Formula	Space group	Theory	Remark	Alloy formation enthalpy from the C2/m parent compounds In₃Se₂S₂ and Al₃Se₂S₂ [meV atom⁻¹]
Al2InSe2S2	Cm	r2SCAN+D3(BJ)	doubtful: the cell and its end members may not have kept one structure	38.69